Q: What does GGA-PBE give for the V_{Ba}^{0} defect (site 2 of 2) in 4H-BaRuO3 (40-atom cell, μ_i = μ_i(pure element)) (remark: doubtful: it includes the strain energy of another functional's geometry)?
A: The formation energy E_f is 5.73 eV.

Task: estimate the r2SCAN+rVV10 result for a neutral In vacancy in InBP2 (R3m) (28-atom cell, from the pure elements).
Answer: formation energy E_f 0.58 eV

Task: estimate the r²SCAN result for the V_{Zn}^{0} defect (site 2 of 2) in Zn3SiGe2N6 (C2/m) (36-atom cell, μ_i = μ_i(pure element)).
Answer: formation energy E_f 2.37 eV

Task: estimate the PBE+D3 result for the V_{Si}^{0} defect (site 4 of 4) in SnSi4C5 (Cm) (30-atom cell, μ_i = μ_i(pure element)) (remark: doubtful: it includes the strain energy of another functional's geometry).
Answer: formation energy E_f 7.89 eV